| crystal | system | method | remark | activation free energy at 25 °C (largest rise from the reactants or any earlier minimum) [kJ/mol] | log10 of the reaction rate per bond in 1/s from the Eyring equation for pure water at 25 °C |
|---|---|---|---|---|---|
| hydrolytic cleavage of the scandium–oxygen bond of the Sc₂O₃ model compound ScF₂(H₂O)-OSc(OH)₂(H₂O) by H2O in an aqueous medium | hydrolytic cleavage in neat water with 3 additional explicit waters | LC-ωPBE-D3(BJ)/SMD//B3LYP-D4 | this method missed its lab check; the metal has fewer neighbors than in many solids, so may react far more easily than its film; the metal may hold too few waters; ωB97M-V's barriers on metals are below measured ones; forms with a further bridge, which can be much lower, were left out | 52.7 | 3.6 |